DFT results

- GeSi₃O₈ (No. 5), Si-site Sb (Sb_Si) (site 2 of 2), 1 in 6: PBE net spin moment of the cell 1 μB, largest spin moment on one atom 0.334 μB
- Cs₂PtF₆ (No. 225), neutral F vacancy (V_F), 36-atom cell: PBEsol net spin moment of the cell 1 μB, largest spin moment on one atom 0.563 μB
- beta-Ge₃N₄, neutral Ge vacancy (V_Ge), 28-atom cell: PBEsol net spin moment of the cell 4 μB
- AgCuS (No. 62), Cu-site Mn (Mn_Cu), 12.5% Mn: PBE net spin moment of the cell 4 μB, largest spin moment on one atom 3.653 μB